compound & system & method & remark & segregation energy E_seg (zero: solute substituting in bulk RuAl, negative: bound) [eV] \\
\hline
S at an Al site of the [-111] Σ7 (321) symmetric tilt grain boundary in RuAl with the CsCl structure & Al substitutional site, 2.3 Å off the boundary plane, 1 solute/1.00 nm² & r2SCAN meta-GGA & not checked against measurements & -0.41 \\